decomposition of surface-bound AlHI2 to surface-bound AlI2 and hydrogen adatom on Mo(110) / harmonic transition-state theory on rev-vdW-DF2 (remark: this method missed its lab check on barriers; a bond is so stretched that an adsorbate may be little more than its pieces; no saddle, as the path falls straight to the products; a reactant or product has no intact minimum; further bonds break past the saddle) / log10 of the rate constant of the forward reaction in s⁻¹ at 200 °C 12.3 / log10 of the rate constant of the forward reaction in s⁻¹ at 300 °C 12.4 / log10 of the rate constant of the forward reaction in s⁻¹ at 400 °C 12.5
the reaction BH3* + F* → BH2* + HF* on Ir(111) / harmonic transition-state theory on r²SCAN+rVV10//rev-vdW-DF2 (remark: the same calculation in rev-vdW-DF2 missed its lab check on barriers) / log10 of the forward reaction rate per site in s⁻¹ at unit coverages and 200 °C 8.1 / log10 of the forward reaction rate per site in s⁻¹ at unit coverages and 300 °C 9.0 / log10 of the forward reaction rate per site in s⁻¹ at unit coverages and 400 °C 9.6 / 300 °C reverse rate constant per site at unit coverages, log10(k/s⁻¹) 9.1
decomposition of surface-bound CCHC(C)CH(C)O to surface-bound CCHC(C)CHC and oxygen adatom on Ru(10-11) / harmonic transition-state theory on optB88-vdW//rev-vdW-DF2 (remark: the same calculation in rev-vdW-DF2 missed its lab check on barriers) / log10 of the rate constant of the forward reaction in s⁻¹ at 200 °C 11.0 / log10 of the rate constant of the forward reaction in s⁻¹ at 300 °C 11.4 / log10 of the rate constant of the forward reaction in s⁻¹ at 400 °C 11.7 / 300 °C reverse rate constant per site at unit coverages, log10(k/s⁻¹) -3.7
ring C–H scission of adsorbed ethylcyclopentadiene to adsorbed EtCp and H on the (111) face of Rh, EtCpH: 1-ethylcyclopentadiene / harmonic transition-state theory on optB88-vdW//rev-vdW-DF2 (remark: the same calculation in rev-vdW-DF2 missed its lab check on barriers) / log10 of the rate constant of the forward reaction in s⁻¹ at 200 °C 10.1 / log10 of the rate constant of the forward reaction in s⁻¹ at 300 °C 10.7 / log10 of the rate constant of the forward reaction in s⁻¹ at 400 °C 11.1 / 300 °C reverse rate constant per site at unit coverages, log10(k/s⁻¹) 4.9 / log10 γ at 300 °C, γ = reaction probability per gas-surface collision 0.0
reaction Mo(CH3NCH2)(N(CH3)2)3* → Mo(N(CH3)2)3* + CH3NCH2* on Si-terminated hexagonal MoSi2(10-11) / harmonic transition-state theory on RPBE//rev-vdW-DF2 (remark: no saddle, as the path falls straight to the products) / log10 of the rate constant of the forward reaction in s⁻¹ at 200 °C 13.0 / log10 of the rate constant of the forward reaction in s⁻¹ at 300 °C 13.1 / log10 of the rate constant of the forward reaction in s⁻¹ at 400 °C 13.1 / 300 °C reverse rate constant per site at unit coverages, log10(k/s⁻¹) 1.4